Computed values

oxygen vacancy in amorphous In–Si–O (In:Si = 5:1), average over sites, Fermi energy at the conduction band bottom, with respect to ½O2 by r2SCAN meta-GGA (remark: a learned potential made the glass; not checked against measurements; some of its traps are shallow in r2SCAN, and may ionise in a larger cell) => formation energy of the defect in the 0 charge state 3.98 eV
substitution step from [TeO(OH)2(H2O)] + H3PO4 to [Te(H2PO4)(OH)3] + H2O in water, ligand, in any protonation state: phosphate by DLPNO-CCSD(T)/CBS//B3LYP-D4 plus ωB97M-V/SMD solvation with no outer waters (remark: not checked against measurements, and ωB97M-V/SMD's mean absolute error on binding constants is 9.3 log units) => decimal logarithm of the equilibrium constant K at 25 °C 2.8